## In-doped Σ13 (431)[-111] symmetric tilt grain boundary in fcc Cu, solute coverage of one atom per 0.98 nm²
RPBE results
remark: the same calculation in r2SCAN missed its lab check
min E_seg vs. substitutional solute in bulk Cu (E_seg < 0: segregation favored): -0.78 eV